Calculated properties

Crystal & Space group & Case & Functional & Remark & ¹⁷⁷Hf A-tensor eigenvalue of smallest magnitude [MHz] & ¹⁷⁷Hf A-tensor eigenvalue of intermediate magnitude [MHz] & Largest-magnitude principal value of the ¹⁷⁷Hf hyperfine tensor [MHz] \\
\hline
monoclinic hafnium(IV) oxide & P2₁/c & (Al(Hf)–N(O)) defect complex, charge -1, spin 1/2, on the O site with 3 Hf at a mean 2.08 Å, about C1 symmetry, nucleus: Hf with 6 O at 2.04 to 2.27 Å and 1 N at 2.20 Å, 2.2 Å from the atom with the most spin & DFT-HSE06 & this charge is never the stable one; the isotropic part lacks core polarization & -22.8 & -23.6 & -25.4 \\
hafnium zirconate (HfZrO₄) & Pc & Nᵢ, polar orthorhombic phase, Hf and Zr in alternate (001) planes, charge +2, spin 1/2, about C1 symmetry, nucleus: Hf with 7 O at 2.07 to 2.30 Å, 3.09 Å from the atom with the most spin & DFT-HSE06 & the isotropic part lacks core polarization & 21.0 & 21.1 & 30.7 \\